Q: What does DFT (PBEsol) give for polar orthorhombic (Pca21) Hf0.5Zr0.5O2 with Sc on 6.25% of the cation sites and compensating vacancies on 1.56% of the O sites ((111) film at +1% biaxial strain, one quasi-random Hf15Zr15Sc2O63 cell) (remark: not checked against measurements)?
A: The a-axis lattice constant is 5.252 Å, the unit-cell parameter b is 5.050 Å and the c is 5.090 Å.